Calculated properties

HSE06 run on InLuGe2O7 [C2/m, no. 12], on the lattice of InScGe2O7 (remark: doubtful: a control may not isolate what it is meant to, or may not be quite as described) finished: theoretical band gap = 4.79 eV
HSE03 run on ScCrFe2C [P4/mmm, no. 123] finished: density of states within about 0.2 eV of the Fermi level = 0.365 states/eV per atom, spin polarisation near the Fermi level = -15.97 %, largest spin moment on one atom = 2.506 μB